First-principles data

1. TiNb2Mo3 (Cmmm): PET-OMat-S (machine-learned potential) Hill-averaged shear modulus GH 45.27 GPa, modulus of elasticity (Hill average) 126.0 GPa, ν (Hill average) 0.392, polycrystalline longitudinal elastic wave velocity vl 5.422 km s⁻¹, aggregate shear-wave velocity VS 2.283 km s⁻¹, Debye temperature from elastic wave velocities 301.2 K